Computed values

formula, symmetry, system, theory, result
HfZrCoAs, -, "(100) film, thickness ≈ 10 Å, indices referred to the ordered cell", PBEsol+DMFT, maximum dynamically screened moment of a d shell in the paramagnetic state 0.100 Bohr magnetons; largest instantaneous d-shell moment m_inst 1.438 Bohr magnetons; quasiparticle mass renormalization 1.076
Ru3Co3Ni2Al4, P2/m, -, PBEsol+DMFT, maximum dynamically screened moment of a d shell in the paramagnetic state 0.417 Bohr magnetons; largest instantaneous d-shell moment m_inst 1.464 Bohr magnetons
Y2FeGa6, -, "(111) film, thickness ≈ 15 Å, indices referred to the ordered cell", PBEsol+DMFT, maximum dynamically screened moment of a d shell in the paramagnetic state 1.361 Bohr magnetons; largest instantaneous d-shell moment m_inst 2.077 Bohr magnetons; quasiparticle mass renormalization 2.205
Sc3FeC3, Cmcm, "neutral vacant scandium site (VSc) (site 1 of 2), simulation box of 28 atoms", PBEsol+DMFT, maximum dynamically screened moment of a d shell in the paramagnetic state 0.520 Bohr magnetons; largest instantaneous d-shell moment m_inst 1.751 Bohr magnetons